Computed values

Crystal	Symmetry	Method	Unscreened Drude plasma energy [eV]	Minimum principal-axis bare plasma energy ħω_p,min [eV]	Lowest plasmon energy [eV]	Q_LSP (−ε′/ε″) at 633 nm	αs (opaque sample) [%]	Visible transmittance T_vis at a film thickness of 10 nm [%]
Mg5Au3Sn	P63/mcm	r2SCAN	5.19	4.99	11.02	1.7	18	24
tetragonal MgAl2	I41/amd, No. 141	r2SCAN	8.90	8.49	14.41	1.4	13	10